Calculated properties

| Compound | Symmetry | System | Theory | Remark | Result |
|---|---|---|---|---|---|
| Pt2Al3 | P-3m1, #164 | unsupported (01-12) film with a thickness of 0.85 nm, made, 12 atomic layers, 300 K, current along [2-1-10] | RPBE on rescaled r2SCAN geometries | not checked against measurements | ballistic-limit G/W 6.10 G₀/nm; ballistic conductance per unit area 0.552 ×10¹⁵ S/m²; ratio of ballistic conductance per cross-sectional area to that of the bulk 1.16; electrical conductivity normalized to the bulk value for the same constant relaxation time 0.717 |
| HfN | Fm-3m | free-standing 0.64 nm thick (110) film, 4 atomic layers, 300 K, current along [001] | DFT (r2SCAN) | not checked against measurements; magnetic here, unlike the bulk, perhaps spuriously; functionals differ widely on its moments | ballistic-limit G/W 5.90 G₀/nm; ballistic conductance per unit area 0.718 ×10¹⁵ S/m²; ratio of ballistic conductance per cross-sectional area to that of the bulk 0.670; electrical conductivity normalized to the bulk value for the same constant relaxation time 0.419; G↑/(G↑ + G↓) in the ballistic limit (↑ = majority spin) 48 % |